Relaxed structures from a DFT study of HBr adsorbed on bare α-Al2O3(1-102)

They can include metastable forms and reference structures, such as a clean host or a free molecule. Learned potentials proposed many of the starting structures, and made any amorphous part.

A slab (Al60BrHO90), relaxed in r2SCAN+rVV10 with the first 50 atoms held:
152
Lattice="10.7983 0 0 0.6738 11.2722 0 0 0 26" pbc="T T F"
O 1.942 0.214 5
O 6.597 0.615 5
O 8.556 2.468 5
O 2.412 2.869 5
O 4.371 4.723 5
O 9.026 5.123 5
O 10.985 6.977 5
O 4.841 7.378 5
O 6.8 9.231 5
O 0.657 9.632 5
Al 8.32 0.701 5.405
Al 1.066 1.7 5.405
Al 4.136 2.955 5.405
Al 7.68 3.955 5.405
Al 10.749 5.21 5.405
Al 3.495 6.209 5.405
Al 6.565 7.464 5.405
Al 10.109 8.464 5.405
Al 2.38 9.719 5.405
Al 5.924 10.718 5.405
O 10.227 0.906 5.92
O 4.373 1.151 5.92
O 6.042 3.16 5.92
O 10.987 3.405 5.92
O 1.858 5.415 5.92
O 6.802 5.66 5.92
O 8.472 7.669 5.92
O 2.618 7.914 5.92
O 4.287 9.924 5.92
O 9.231 10.169 5.92
Al 2.884 0.315 6.686
Al 6.163 1.457 6.686
Al 9.498 2.569 6.686
Al 1.978 3.712 6.686
Al 5.314 4.824 6.686
Al 8.592 5.966 6.686
Al 1.129 7.078 6.686
Al 4.408 8.221 6.686
Al 7.743 9.333 6.686
Al 11.021 10.475 6.686
O 7.975 1.323 7.135
O 1.775 1.754 7.135
O 3.791 3.577 7.135
O 8.389 4.008 7.135
O 10.404 5.831 7.135
O 4.204 6.263 7.135
O 6.22 8.086 7.135
O 10.818 8.517 7.135
O 2.035 10.34 7.135
O 6.633 10.772 7.135
O 5.489 1.727 8.409
O 10.093 2.151 8.414
O 1.301 3.977 8.412
O 5.911 4.405 8.414
O 7.917 6.236 8.412
O 1.726 6.659 8.411
O 3.732 8.488 8.411
O 8.337 8.917 8.413
O 10.343 10.743 8.412
O 4.15 11.17 8.407
Al 8.595 0.928 8.804
Al 1.107 2.053 8.805
Al 4.407 3.18 8.804
Al 7.72 4.305 8.806
Al 11.025 5.434 8.804
Al 3.536 6.558 8.805
Al 6.835 7.691 8.803
Al 10.149 8.817 8.803
Al 2.655 9.946 8.806
Al 5.954 11.072 8.796
O 7.095 0.1 9.502
O 1.231 0.345 9.495
O 2.913 2.349 9.497
O 7.848 2.598 9.507
O 9.527 4.602 9.498
O 3.664 4.849 9.5
O 5.342 6.859 9.497
O 10.278 7.109 9.496
O 1.155 9.114 9.497
O 6.092 9.368 9.502
Al 3.022 0.646 10.204
Al 6.357 1.766 10.19
Al 9.667 2.895 10.196
Al 2.164 4.014 10.2
Al 5.468 5.152 10.193
Al 8.783 6.279 10.185
Al 1.29 7.405 10.187
Al 4.589 8.535 10.193
Al 7.895 9.665 10.19
Al 11.213 10.787 10.192
O 4.843 0.552 10.555
O 9.454 0.967 10.584
O 0.674 2.786 10.592
O 5.28 3.218 10.589
O 7.281 5.058 10.58
O 1.091 5.476 10.581
O 3.097 7.307 10.58
O 7.699 7.738 10.583
O 9.704 9.561 10.582
O 3.52 9.991 10.583
O 2.399 0.92 11.882
O 6.955 1.327 11.897
O 8.977 3.187 11.858
O 2.789 3.619 11.862
O 4.798 5.457 11.856
O 9.4 5.881 11.855
O 0.625 7.698 11.855
O 5.215 8.136 11.861
O 7.217 9.986 11.87
O 1.021 10.392 11.861
Al 5.378 0.134 12.242
Al 8.79 1.237 12.31
Al 1.311 2.329 12.333
Al 4.581 3.478 12.309
Al 7.889 4.645 12.299
Al 0.42 5.742 12.309
Al 3.688 6.896 12.31
Al 7.006 7.973 12.296
Al 10.332 9.136 12.288
Al 2.867 10.32 12.334
O 8.822 8.3 13.047
O 10.563 1.538 13.082
O 4.778 1.771 13.087
O 6.393 3.825 13.053
O 0.533 4.045 13.07
O 2.206 6.054 13.076
O 7.151 6.299 13.076
O 2.966 8.565 13.078
O 4.662 10.545 13.081
O 9.555 10.807 13.077
Al 7.988 9.931 13.544
Al 6.617 2.076 13.559
Al 9.708 3.247 13.584
Al 2.433 4.244 13.596
Al 5.504 5.501 13.583
Al 9.06 6.496 13.59
Al 1.334 7.762 13.591
Al 4.864 8.759 13.605
Al 0.677 11.003 13.595
Al 3.121 0.973 13.925
O 8.329 2.083 13.987
O 2.191 2.491 13.998
O 4.167 4.325 13.98
O 8.821 4.731 13.986
O 10.778 6.592 13.989
O 4.641 6.99 13.993
O 6.606 8.848 13.995
O 11.226 9.236 13.983
O 2.381 11.086 13.999
O 6.454 0.194 14.117
H 5.783 0.084 14.839
Br 4.116 0.646 16.093
